Q: What does HSE06+rVV10 on r²SCAN+rVV10 geometries give for isolated Pt atom on free-standing monolayer 1H-MoS2 with one Re-for-Mo substitution (remark: the same calculation in r2SCAN+rVV10 missed its lab check; a lower state that displaces an atom of the sheet isn't counted)?
A: The lowest-energy-site energy with respect to an adatom on the pristine monolayer is 0.02 eV.

Q: What does r²SCAN+rVV10 give for the reaction Cl(g) + H* → HCl(g) (abstraction by a radical) at a surface Ge atom on Ge(001)-2x1:H (surface supercell of 2.56 nm²) (remark: not checked against measurements; the path is probably at a poor site)?
A: The net reaction energy including product desorption, from separated reactants to separated products is -1.43 eV, the energy of the adsorbed products relative to the separated reactants, before desorption is -1.67 eV and the desorption energy of the gaseous product is 0.24 eV.

Q: What does r²SCAN+rVV10 give for a Si dangling bond with two Ge back bonds and one O back bond near the interface between a HfO2/SiO2 stack and Si0.75Ge0.25(001) strained to the Si lattice constant (0.4 Å into the Si0.75Ge0.25 from interface 4, the lower (001) face of Si0.75Ge0.25 against SiO2, total charge 0, reaction: Si-H + H2S → Si-SH + H2) (remark: one path at one site in one model; not checked against measurements)?
A: The initial-state energy relative to the isolated neutral passivated site and gas-phase H2S is -0.85 eV and the saddle-point energy measured from the neutral passivated site and a gas-phase H2S molecule at infinite separation is 0.66 eV.

Task: estimate the HSE06 on r²SCAN geometries result for an H atom (neighbours Ga at 1.67 Å (which has 3 O), In at 1.82 Å (3 O); nearest O at 2.62 and 2.67 Å) at an O vacancy holding one H (charge +1; as H on metal; the missing O was bonded to 2 In and 1 Ga; nearest metals Ga at 1.9 Å, In at 1.9 Å, In at 2.5 Å, Ga at 2.9 Å and Zn at 3.0 Å) in amorphous multicomponent oxide with In, Ga and Zn cations in a mole ratio of 2:3:1 (remark: such values missed their lab check, which had only other elements; a learned potential made the glass).
Answer: ²H quadrupole coupling constant C_Q 0.100 MHz and electric-field-gradient (EFG) asymmetry η 0.09

Q: What does r²SCAN+rVV10 give for the band of the symmetric N-H stretch of NH2 bonded to two Mo (2 modes per cell) at the reacting site after the step N2H4 → NH2* + NH2* (N2H4 dissociates at its N-N bond) on pristine Mo(110) (simulation cell of 1.1 nm²) (remark: the product may have lower forms)?
A: The average bond length for the stretching mode is 1.017 Å and the k∥ (Cartesian, interatomic, along the bond) is 39.4 eV/Å².

Task: estimate the r²SCAN molecular dynamics result for the recoil ejection of F from the surface of HF-modified H-Si(110) (originally one H on each top Si, 1.6 HF/nm² added) (kick along the outward normal to the F atom, which has 1 F-Si bond to the surface and is outermost, 1.25 nm² cell at 0 K, one trajectory after a recoil of 5.33 eV, the departing fragment being the kicked atoms with any ligands that hung on them, less any that have broken away) (remark: may be off, as the trajectory didn't conserve energy well).
Answer: sphere-projected magnetic moment of the leaving fragment at 7.59 fs 0.00 Bohr magnetons, sphere-projected magnetic moment of the leaving fragment at 16.38 fs 0.00 Bohr magnetons, sphere-projected magnetic moment of the leaving fragment at 31.38 fs 0.00 Bohr magnetons, sphere-projected magnetic moment of the leaving fragment at 62.88 fs 0.03 Bohr magnetons, sphere-projected magnetic moment of the leaving fragment at 109.38 fs 0.06 Bohr magnetons and sphere-projected magnetic moment of the leaving fragment at 158.88 fs 0.06 Bohr magnetons

Task: estimate the HSE06 result for S on O's site next to Sn on Si's site in α-quartz SiO2 in P3221 (net spin 0 μB at charge 0 and 1 μB at charge -1) (remark: such energies were too low in their lab check).
Answer: vertical defect-to-conduction-band transition energy, initial charge -1 3.52 eV and vertical PL energy, valence band hole captured by the defect at q = -1 4.30 eV

Task: estimate the r2SCAN result for Sn substituting for Al at the (112)[1-10] symmetric tilt grain boundary in θ-CuAl2 (one solute atom per 0.83 nm²) (remark: not checked against measurements; the fracture surfaces are metastable).
Answer: solute-induced change in the work of separation per solute atom in the Rice-Wang model, solute staying where cleavage leaves it (negative = embrittling) -0.57 eV, ΔW_sep (solute at its as-cleaved surface site) -0.11 J/m^2 and energy to transfer the solute from a substitutional site in bulk CuAl2 to the free-surface site where cleavage leaves it -0.85 eV

Task: estimate the TASK on r²SCAN geometries result for ZnTe (F-43m) with Li on 3.12% of the Zn sites (5.6×10²⁰ cm⁻³) (periodic array of neutral dopants, at the undoped r2SCAN+rVV10 lattice, no spin-orbit coupling) (remark: not checked against measurements).
Answer: E_VBM − EF (pristine host, rigid bands, equal hole concentration) 0.164 eV and electronic density of states at EF from the undoped band structure, held rigid with the same number of valence band holes 5.1e+21 per eV per cm³

Q: What does harmonic transition-state theory on optB88-vdW//rev-vdW-DF2 give for the reaction Ni(dmap)2* → Ni(dmap)* + dmap* on Al-terminated NiAl(100) (dmap: 1-dimethylamino-2-propoxide) (remark: the same calculation in rev-vdW-DF2 missed its lab check on barriers)?
A: The lg(k_rev/s⁻¹) at 300 °C, site-normalised, unit coverages is 4.7 and the log10 of the probability of reaction per surface impingement from the gas at 300 °C is 0.0.

Task: estimate the r²SCAN-D4/SMD//B3LYP-D4 with 12 explicit outer waters result for the acid dissociation [Mg(C2H5O7P2)(H2O)4]⁻ ⇌ [Mg(C2H4O7P2)(H2O)4]²⁻ + H⁺ in aqueous solution (ligand, in any protonation state: 1-hydroxyethane-1,1-diphosphonate) (remark: the same calculation in ωB97M-V/SMD missed its lab check; the method's mean absolute error on like measurements is 2.6 log units).
Answer: pKa (25 °C) 5.5

Task: estimate the HSE06 result for a complex of a N self-interstitial and Fe incorporated on the Ga sublattice in hexagonal GaN (total magnetic moment 3 μB for q = +1 and 4 μB for q = 0, metastable configuration at q = +1) (remark: may be a broken-symmetry spin state; such barriers missed their lab check, and real ones can be far lower).
Answer: classical electron trapping barrier from configuration-coordinate potential energy curves, defect charge +1 before capture 0.46 eV, nonradiative electron capture barrier in the Marcus approximation, charge state +1 before capture 0.37 eV, classical barrier to hole trapping by the defect in charge state 0, from configuration-coordinate curves 0.39 eV and Marcus activation energy for hole capture by the defect in charge state 0 0.31 eV